First-principles data

Q: What does PBE+U give for CuPdFeF6 (P42nm)?
A: The max. atomic spin moment ms is 4.350 μB.

Q: What does r²SCAN+rVV10 give for Br1 Cr2 I1 Te2 (Pmm2) (collinear AFM, moments changing sign from one (010) plane to the next)?
A: The density of states within about 0.4 eV of the Fermi energy is 0.211 states/eV per atom, the max. atomic spin moment ms is 3.275 μB and the energy relative to the FM-initialized state is 70.54 meV per Cr atom.

Q: What does SCAN give for Ba2 Mn1 O3 (P3̄m1) (under an applied pressure of 4 GPa)?
A: The magnetic moment is 0.83 μB/atom.

Task: estimate the rVV10 result for C3I3N3 (R-3c).
Answer: E_form 0.14 eV atom⁻¹
Experiment gives ICN (R3m) a formation enthalpy of 166.2 kJ/mol, or 0.5742 eV/atom (298 K).

Task: estimate the HSE12s result for Mo1 Ni7 (P6̄m2) (+1% biaxial strain in (0001), no Poisson relaxation).
Answer: theoretical bandgap 0.00 eV

Task: estimate the GGA-PBEsol result for Cl1 La2 N1 O1 (P3m1) (remark: without LO-TO splitting).
Answer: highest phonon wavenumber at q = 0 (without LO–TO splitting) 507 cm⁻¹

Q: What does GGA-PBEsol give for Al1 Ge1 O6 Ta1 (P4₂nm)?
A: The harmonic mean of the directional hole effective masses is 1.621 m_0.

Task: estimate the r2SCAN meta-GGA result for As3 Be2 P1 Si2 (C2).
Answer: CBM effective mass 0.39 m_0

Q: What does r²SCAN+D3(BJ) give for InGaTeS (Pm) (Pm order with 0% unlike pairs)?
A: The atomic volume is 28.6 A^3/atom.

Q: What does r2SCAN meta-GGA give for Sr2PtAuGa12 (I4/mmm) (+1% biaxial strain in the (100) plane)?
A: The density of states within about 0.4 eV of the Fermi energy is 0.267 states/eV per atom, the strain energy Es is 1.437 meV per atom and the mean in-plane stress σ∥ (positive = tensile) is 1.131 GPa.

Q: What does HSE06+D3 give for Pt1 Se8 Sn2 Zr1 (P2/m)?
A: The a is 6.314 Å, the lattice parameter b is 7.458 Å, the c lattice constant is 6.567 Å, the crystallographic density Dx is 6.205 g cm⁻³, the mean nearest-neighbour distance is 2.586 Å and the angle β between the conventional lattice vectors a and c is 90.65 °.

Q: What does r2SCAN meta-GGA give for Ga4 Sc1 Ta2 (I4/mmm) (at the lattice parameters of ScV₂Ga₄)?
A: The bulk modulus is 214 GPa.

Task: estimate the HSE06 hybrid DFT result for lithium orthoniobate (Li₃NbO₄) (I4/mmm).
Answer: E_form -2.49 eV atom⁻¹

Q: What does SCAN give for Br2 Cl1 Na3 (P3̄m1)?
A: The theoretical smallest valence-to-conduction band gap at the same k-point is 5.029 eV.

Task: estimate the optB86b-vdW result for Nb3P4 (Immm).
Answer: density of states within about 0.2 eV of the Fermi energy 0.438 states/eV per atom

Task: estimate the HSE06 hybrid DFT result for LiSb3O4Cl2 (Amm2).
Answer: theoretical smallest valence-to-conduction band gap at the same k-point 3.489 eV, Voigt–Reuss–Hill shear modulus 26.57 GPa, isotropic Young's modulus in the Voigt–Reuss–Hill (VRH) scheme 67.71 GPa, ν (Hill average) 0.274, longitudinal sound speed in the polycrystalline material 4.093 km/s and polycrystalline transverse sound velocity 2.283 km/s